| compound | system | method | remark | segregation energy from the film's middle (negative if favorable) [eV per Ta] |
|---|---|---|---|---|
| vacuum-separated HfO2 (-111) slab containing 6 cation layers and constructed from the monoclinic structure (space group P21/c) | bare, doped with 1 Ta for Hf and 1 N for O per 44 Å² cell, dopants in the outermost cation layer | one-shot HSE06 on r2SCAN+rVV10 orbitals and geometries | the same calculation in r2SCAN+rVV10 missed its lab check | -0.457 |